Simulation summary

Crystal & Space group & Functional & Net moment [μB/atom] \\
\hline
LiLuO2 & R-3m & r²SCAN & 0.00 \\
Ni13MnO14 & P-1 & r2SCAN+U & 0.11 \\